Simulation summary

At the r²SCAN+U level, KUCl4 [C2/c] shows a minimum U–Cl interatomic distance of 2.87 Å and a minimum K–Cl interatomic distance of 3.20 Å.